Simulation summary

compound & symmetry & system & method & remark & result \\
\hline
V-for-W substitution in 4% biaxially tensile-strained freestanding monolayer 2H-WS2 & - & - & HSE06 & such sites, shapes and spins missed their lab check & nearest-neighbor distance of the V atom (to S) in the -1 charge state 2.38 Å; Bader net charge on vanadium in charge state -1 1.48 e \\
La3Se4 & I-43d & DFT-r2SCAN optimised crystal structure & HSE06 + Boltzmann transport with a constant mean free path & the same calculation in r2SCAN missed its lab check; without dispersion, so weakly bound layers or chains may lie too far apart & apparent charge-carrier density from the modulus of the mean Hall constant at 295 K 0.589 ×10²² cm⁻³; μ_Hall/ℓ (T = 295 K, MFP ℓ in nm) 4.15 cm2/V·s \\
(0001) surface of β-Si3N4 with 6.0 NH2 nm⁻² and 6.0 NH nm⁻² & - & etch step (*N)SiF3 + PF5(g) → *N(PF4) + SiF4(g) (PF5 breaking the last Si-N back bond; once the site has reacted with 2 HF; the site also has a dative bond), 1.50 nm² surface cell & transition-state theory on RPBE//r2SCAN+rVV10 & r2SCAN+rVV10 missed its lab check on barriers; a higher saddle may lie on the way; other bonds change too; the reference surface relaxed to a lower form & log10(rate/s⁻¹) per free site, from the gas at 1 Torr and 25 °C -46.0; log10(rate/s⁻¹) per free site, from the gas at 1 Torr and 250 °C -26.5; log10(rate/s⁻¹) per free site, from the gas at 1 Torr and 600 °C -15.9 \\
isolated system of one neutral helium atom and one neutral zinc atom & - & lowest electronic state identified & scalar-relativistic r2SCAN & - & HOMO eigenvalue at an interatomic distance of 2 Å -5.69 eV; HOMO eigenvalue at an interatomic distance of 2.2 Å -5.85 eV; HOMO eigenvalue at an interatomic distance of 2.4 Å -5.97 eV; HOMO eigenvalue at an interatomic distance of 2.6 Å -6.06 eV; HOMO eigenvalue at an interatomic distance of 2.8 Å -6.11 eV; HOMO eigenvalue at an interatomic distance of 3 Å -6.15 eV \\
ZnInGaO4 & R3m & Nb replacing Ga, ordered host, defect charge +2, defect density 1E20/cm³, carrier scattering of phonons omitted, direction-averaged & PBEsol (partly with r2SCAN force constants) + T-matrix and Boltzmann transport & the same calculation in r2SCAN missed its lab check on dopants that give free carriers; the defect's scattering is probably a little low; the real, disordered material conducts heat much less well & κ_lat at room temperature with boundary scattering (L = 20 nm) 4.86 W/(m·K); κ_lat at room temperature with boundary scattering (L = 100 nm) 8.51 W/(m·K); κ_lat at room temperature with boundary scattering (L = 1000 nm) 14.6 W/(m·K) \\
4L-MoSe2 (AbA BcB CaC AcA) & - & bottom-up stacking notation, uppercase anions & rev-vdW-DF2 & not checked against measurements & lattice constant a (taken from the isolated layer and kept fixed) 3.294 Å; binding energy per interface between layers 22.74 meV/Å²; electrostatic potential offset between vacuum plateaus (top minus bottom) -110.2 mV; out-of-plane polarization P_2D (positive upward) -0.976 pC/m \\
atomic Cl adsorbed on 4H-SiC(0001), with one H on each top Si atom & - & coverage 1.02 per nm², reacted: HCl (with H from the surface, unbound) & ωB97M-V//r2SCAN+rVV10 & not checked against measurements; other products may be lower & reactive chemisorption energy, gas-phase reference (negative = exothermic) -0.54 eV \\
second transition state in the aqueous oxidation of the Si-Si bond of Si(OH)F2-SiH3 (a cluster model of silicon) by H2O2 & - & 3 further explicit waters, etchant at 1 mol/L, multistep oxidation; at this point: Si-O forms, Si-Si breaks, O-O breaks and H transfer & ωB97M-V/SMD//B3LYP-D4 & - & Wiberg bond index of the Si–Si bond to the leaving group 0.67; charge of the central Si in Knizia's intrinsic atomic orbital scheme 1.70 e; net atomic charge of the leaving Si from IAO population analysis 0.28 e \\
single-layer GeS with the SnS-type structure & - & armchair-direction strain of +4%, laterally clamped, geometry optimization from a polar state & LDA & not checked against measurements & absolute VBM position (referenced to the vacuum above) -4.952 eV; CBM energy referenced to the top-surface vacuum level -3.603 eV \\
t-Hf0.5Zr0.5O2 (112) slab in vacuum (P42/nmc, 10 cation layers) & - & orientation given in the axes of a 3.6 × 3.6 × 5.2 Å cell, Hf planes alternating with Zr planes, both faces clean & r2SCAN+rVV10 & not checked against measurements; it may have no barrier to the lower form; only metastable; the k-mesh can miss a band edge & ionisation energy I (mean of top and bottom faces) 6.53 eV; mean of the top- and bottom-surface EAs 2.42 eV; calculated electronic band gap (counting any surface states) 4.11 eV \\
(101) face of alpha-cristobalite SiO2 carrying 4.9 hydroxyls per square nanometre as single silanols & - & O atom (in CH2O; bonded to C, and to Si of the surface) of reacted HCHO (turned into CH3O2 (with OH from the slab, on Si)), coverage = 0.61/nm2 & PBEsol ΔSCF on r2SCAN+rVV10 geometries & its lab check passed, but had no case like this; other products may be lower & BE(O 1s) relative to E_vac of the surface prior to adsorption (single-line experimental calibration) 538.13 eV; oxygen 1s core-electron binding energy shift (ΔCEBE) from the same level in the substrate 0.19 eV \\
reaction Mo(CH2CHCH2)Cp(CO)2* → MoCp(CO)2* + CH2CHCH2* on Mo(110) precovered with 1.7 (Cp) per nm² & - & surface cell area 1.75 nm² & r2SCAN+rVV10//rev-vdW-DF2 & the same calculation in rev-vdW-DF2 missed its lab check on clean surfaces' barriers; an adsorbed state may be short-lived; no saddle, as the path falls straight to the products & energy of the highest point on the proposed path relative to the adsorbed reactant 0.03 eV \\
Pd–H bond scission on electron attachment to gas-phase PdH giving Pd⁻ and neutral H & - & - & r2SCAN-D4//ωB97X-D3(BJ) & not checked against measurements & thermochemical threshold Eth(0 K) 1.86 eV \\
gas-phase dissociative ionization e⁻ + Pt(CO)2(NCMe) → Pt(CO)2⁺ + MeCN + 2 e⁻ & - & NCMe: acetonitrile & ωB97M-V//ωB97X-D3(BJ) & not checked against measurements; far from the other functionals & thermochemical threshold Eth(0 K) 9.07 eV \\
reaction Ni(CH3NC(CH2)NCH3)(Me-amd)* → Ni(Me-amd)* + CH3NC(CH2)NCH3* on Si-terminated NiSi2(111) & - & Me-amd: N,N'-dimethylacetamidinate & harmonic transition-state theory on optB88-vdW//rev-vdW-DF2 & the same calculation in rev-vdW-DF2 missed its lab check on barriers & base-10 logarithm of the forward reaction rate constant in s⁻¹ at 200 °C 10.1; base-10 logarithm of the forward reaction rate constant in s⁻¹ at 300 °C 10.5; base-10 logarithm of the forward reaction rate constant in s⁻¹ at 400 °C 10.7; common logarithm of the rate constant of the back reaction in s⁻¹ per site, at 300 °C and unit coverages 2.8 \\
SiH2Br* → SiHBr* + H* on the Si-terminated C54-TiSi2(111) surface & - & - & RPBE//rev-vdW-DF2 & not checked against measurements & reaction energy E_rxn, non-interacting separate adsorbates -0.21 eV \\
a shorted capacitor of polar (Pca21) Hf0.5Zr0.5O2 (111) between Ir(111) electrodes & - & 8 cation planes thick, ordered alloy, fcc Ir strained to fit the film, abrupt single-domain model, polarization counted from cubic fluorite & TASK on r2SCAN+rVV10 geometries & not checked against measurements & out-of-plane electric field Ez inside the film (negative if antiparallel to P) 0.7 MV/cm \\
the aqueous cleavage of the Ti-N bond of Ti(OH)3-NH2 (a cluster model of the oxidised surface of a nitride of Ti) by F⁻ & - & 3 further explicit waters, etchant at 1 mol/L, a path on which the metal first binds the new group & ωB97M-V/C-PCM//B3LYP-D4 & this method missed its lab check; the metal has fewer neighbors than in many solids, so may react far more easily than its film; the metal may hold too few waters; ωB97M-V's barriers on metals are below measured ones & activation free energy at 25 °C (largest rise from the reactants or any earlier minimum) 13.3 kJ mol⁻¹; decadic logarithm of the Eyring–Polanyi rate per bond in s⁻¹ at 25 °C with etchant at 1 mol dm⁻³ 10.5 \\
gaseous NbOCl3 & - & name: trichlorooxoniobium & ωB97M-V//ωB97X-D3(BJ) & - & ΔE_relax (cation, neutral geometry → cation geometry) -0.48 eV; anion relaxation energy (E_relaxed − E_neutral geometry) -0.58 eV \\
electron-induced breakup of a free C2H5F molecule into structurally rearranged CH2FCH2⁺, a neutral hydrogen atom and 2 outgoing electrons & - & parent molecule: fluoroethane & B2GP-PLYP-D3(BJ)//ωB97X-D3(BJ) & this method's mean absolute error is over its lab check's limit & thermochemical threshold Eth(0 K) 11.97 eV \\
H2O adsorbed at the bare (100) facet of ZrN & - & molecularly adsorbed at 0.73 per nm² & rev-vdW-DF2 & the program warned about an electronic state & minimum O-Zr distance between adsorbate O and surface Zr 2.43 Å \\
amorphous phase of In-Ga-Zn-O with 2:2:1 cation stoichiometry & - & In atom (bonded to 5 O at 2.05 to 2.15 Å), quenched sample no. 8, free of defects & LAK on r2SCAN geometries & such values missed their lab check, which had only other elements; a learned potential made the glass; the sign means little, as η is near 1 & indium-115 quadrupolar coupling C_Q 214 MHz \\
gaseous ZnEt(OEt) & - & name: ethoxo(ethyl)zinc & ωB97M-V//ωB97X-D3(BJ) & - & proportion of O 2p character in the vertically ionised molecular orbital 75 %; proportion of H 1s character in the vertically ionised molecular orbital 16 %; proportion of C 2p character in the vertically ionised molecular orbital 5 %; RMS radius of the vertically ionized orbital 1.4 Å \\
isolated system of one neutral hafnium atom and one neutral bismuth atom & - & lowest-lying state found, central collision (b = 0), energy in the centre-of-mass frame & scalar-relativistic PBE0 & not checked against measurements; lacks spin-orbit coupling, which matters here & internuclear separation at closest approach for E = 1 eV 2.103 Å; internuclear separation at closest approach for E = 3 eV 2.017 Å; internuclear separation at closest approach for E = 10 eV 1.838 Å; internuclear separation at closest approach for E = 30 eV 1.595 Å; internuclear separation at closest approach for E = 100 eV 1.296 Å \\
an isolated pair of neutral I and Au atoms & - & lowest electronic state found, relative to the separate atoms & scalar-relativistic MP2 & not checked against measurements & interaction potential at an internuclear distance of 0.45 Å 6234.4 eV; interaction potential at an internuclear distance of 0.5 Å 4519.4 eV; interaction potential at an internuclear distance of 0.6 Å 2541.1 eV; interaction potential at an internuclear distance of 0.7 Å 1473.4 eV; interaction potential at an internuclear distance of 0.8 Å 886.7 eV; interaction potential at an internuclear distance of 0.9 Å 555.3 eV \\
gaseous NbOCl2⁻ & - & triplet, anion of: dichlorooxoniobium & ωB97X-D3(BJ) & a ground state's spin is unsure & harmonic wavenumber of normal mode 1 of 6 in order of increasing frequency 88 cm-1; harmonic wavenumber of normal mode 2 of 6 in order of increasing frequency 105 cm-1; harmonic wavenumber of normal mode 3 of 6 in order of increasing frequency 168 cm-1; harmonic wavenumber of normal mode 4 of 6 in order of increasing frequency 308 cm-1; harmonic wavenumber of normal mode 5 of 6 in order of increasing frequency 350 cm-1; harmonic wavenumber of normal mode 6 of 6 in order of increasing frequency 983 cm-1 \\
clean Si(001)-2×1 with rebonded SB steps & - & reaction NH3(g) → NH2* + H* (dissociative adsorption) at two neighbouring rebonded atoms at a step's foot (bare Si and bare Si), 4.73 nm² cell & rev-vdW-DF2//r2SCAN+rVV10 & not checked against measurements; other bonds change too; the steps were kept buckled, though a level form with spins is lower in some methods & adsorption energy of the reactant before it reacts (negative values mean binding) -1.50 eV; E_rxn (product vs. separated reactants) -2.26 eV \\
the reaction Ru(Me-amd)2(CO)2* + H* → Ru(Me-amd)(CO)2* + HMe-amd* on Ru(10-15) & - & HMe-amd: N,N'-dimethylacetamidine, Me-amd: N,N'-dimethylacetamidinate & harmonic transition-state theory on r2SCAN+rVV10//rev-vdW-DF2 & the same calculation in rev-vdW-DF2 missed its lab check on barriers; a lower path, on which other bonds change too, may exist; only an estimate, as no saddle converged; further bonds break past the saddle & log₁₀(k1/s⁻¹), forward step, per site with θ = 1 for each adsorbed reactant, T = 200 °C 0.6; log₁₀(k1/s⁻¹), forward step, per site with θ = 1 for each adsorbed reactant, T = 300 °C 3.0; log₁₀(k1/s⁻¹), forward step, per site with θ = 1 for each adsorbed reactant, T = 400 °C 4.7; common logarithm of the rate constant of the back reaction in s⁻¹ per site, at 300 °C and unit coverages -7.5 \\
wurtzite GaN with Sc on 33.3% of the cation sites & - & (0001) film at -2% biaxial strain, one quasi-random Ga32Sc16N48 cell, uniform polarization reversal through the layered hexagonal structure & r2SCAN & not checked against measurements & ferroelectric switching barrier 444.1 meV per formula unit; total energy change on polarization reversal with the dopant configuration frozen 0.7 meV per formula unit \\
bare anatase TiO2(101) slab & - & ordered monolayer of the carboxylic acid C12H24O2 (R-COOH → RCOO* + H*, R = undecyl, H* on a surface anion), grafting density 2.58 molecules/nm², 1 per simulation cell & rev-vdW-DF2 & this kind of calculation missed its lab check & film thickness from the topmost atom of the uncoated substrate to the topmost atom of the monolayer, ignoring hydrogen 8.4 Å \\
NH2 adsorbed on Si-terminated tetragonal MoSi2(112) precovered with 9.7 N per nm² & - & 1.24 nm² cell & RPBE//rev-vdW-DF2 & the same calculation in rev-vdW-DF2 missed its lab check on clean surfaces; the surface itself rearranges; the layer has a lower arrangement that the search missed; may include a further rebuilding of the surface & reaction energy of formation from gaseous NH3 and gaseous H2 -0.95 eV; change in adsorption energy relative to the clean surface (positive = weaker binding) -0.25 eV \\
bare Co(0001) & - & reaction Mo(C6H6)2 → C12H11Mo* + H* (by C-H scission), 0.84 nm² cell & optB88-vdW//r2SCAN+rVV10 & r2SCAN+rVV10 missed its lab check on barriers; a higher saddle may lie on the way; a structure isn't fully relaxed; crowded by its periodic images & ETS relative to the separated reactants -1.06 eV \\